DFT results

CsTlZnBr4 [P21/m]
functional: r2SCAN+rVV10
electron mass (along b): 0.52 m_e
electron mass (at 4° from a): 0.54 m_e
electron mass (at 4° from the normal to the ab plane): 2.6 m_e

MoNbTa2Te8 [Imm2, No. 44]
functional: r2SCAN+rVV10
calculated band gap with spin-orbit coupling: 0.00 eV

Au2BaF8 [I422, No. 97]
functional: r2SCAN shifted to the HSE06 gap
onset of direct absorption at 1 per μm: 5.03 eV
calculated onset above band gap: 0.50 eV
onset of direct absorption at 10 per μm: 6.69 eV
direct absorption at 589 nm: 0.00 per μm
efficiency of an ideal solar cell 0.5 μm thick by direct absorption: 0.0 %

ClNpO [R-3m, No. 166]
functional: r2SCAN+rVV10 shifted to the HSE06 gap
refractive index at long wavelengths: 2.13
electronic permittivity: 4.56
refractive index at 589 nm: 2.34
birefringence at long wavelengths: 0.163
birefringence at 589 nm: 0.346
onset of direct absorption at 1 per μm: 2.42 eV

Nb5SnTa2 [I4/mmm, No. 139]
functional: DFT-r2SCAN
formation energy: -0.05 eV/atom

AlBa5Ir2O11 [Pnma, No. 62]
functional: DFT-r2SCAN
largest spin moment within a sphere: 0.38 μB
best other order less best altermagnet: -12 meV per magnetic atom

Co6MnSc5 [Immm, No. 71]
functional: DFT-r2SCAN
mean Bader basin volume (Sc): 10.5 Å³
mean Bader basin volume (Mn): 13.2 Å³
mean Bader basin volume (Co): 18.5 Å³

Y3Ag2Sn [Cmmm]
functional: DFT-r2SCAN
permittivity at 633 nm (ε1): 1.0
permittivity at 633 nm (ε2): 15